{"formula": "Pt2SSe3", "case": "neutral S antisite on the Pt site (SPt) (next to 1 S and 5 Se) in a sheet, 24-atom host supercell, chemical potentials taken from the elemental phases", "xc": "HSE06 hybrid DFT", "formation energy [eV]": 3.2}
{"formula": "BaCaBiBr", "sg": "R-3m", "case": "(10-11) surface, 9.0 Å film", "xc": "DFT (PBEsol)", "electron affinity χ [eV]": 2.1}
{"formula": "tetragonal Hf2PtSi2 (100)", "sg": "P4/mbm", "case": "film thickness 12.6 Å", "xc": "r2SCAN meta-GGA", "mean nearest-neighbour distance [angstrom]": 2.531, "slab thickness between the outermost nuclei [angstrom]": 11.56, "min. internuclear distance [angstrom]": 2.345}
{"formula": "HgIrCl6", "sg": "C2", "case": "sheet, 2 layers", "xc": "BEEF-vdW", "spin polarization P close to the Fermi level [%]": -63.01, "maximum local spin moment [Bohr magnetons]": 0.546}
{"formula": "orthorhombic SrNi2Si", "sg": "Pmmn", "xc": "r²SCAN+rVV10", "ΔH_f [eV per atom]": -0.5}
{"formula": "Ba3Pd4Au4", "sg": "I-42m", "case": "neutral H interstitial, 33-atom cell", "xc": "HSE06 hybrid DFT", "D(E) averaged from about 0.4 eV below to about 0.4 eV above E_F [states/eV per atom]": 0.141}
{"formula": "Ca3MoO6", "sg": "R-3", "xc": "PET-MAD-S 1.6 (machine-learned potential)", "K_0 [GPa]": 114}
{"formula": "tetragonal MgY4In3 (100)", "sg": "I4/mmm", "case": "film thickness 10.5 Å", "xc": "r2SCAN meta-GGA", "surface energy σ [J/m²]": 1.0}
{"formula": "wurtz-stannite Cu2HgSiSe4", "case": "Tl-for-Hg substitution (TlHg), substituted fraction x = 1/4", "xc": "r²SCAN+SOC", "remark": "doubtful: it includes the strain energy of another functional's geometry", "substitutional energy [eV]": 0.4}
{"formula": "Ti3Pd3Ge2Si", "case": "slab cut parallel to the (10-10) plane, slab thickness of about 11 Å, indexed in the ordered cell, Ge atoms nearest the surface replaced with Ta", "xc": "DFT (PBEsol)", "work function [eV]": 4.0}
{"formula": "TbTlSe2", "sg": "R-3m", "observed": "a = 4.21, c = 23.13 Å (α-NaFeO2 type); TbTlSe2 (monoclinic): density 7.22 g/cm³ (X-ray)", "xc": "DFT (PBEsol)", "unit cell dimension a [angstrom]": 4.128, "length of lattice vector c [angstrom]": 22.73, "density [g/cm3]": 7.740, "mean nearest-neighbour distance [angstrom]": 2.957, "min. internuclear distance [angstrom]": 2.859}
{"formula": "monoclinic Ga2Al2AsSb3 (010)", "sg": "Cm", "case": "film thickness 8.5 Å", "xc": "DFT (PBEsol)", "electron affinity χ [eV]": 4.1}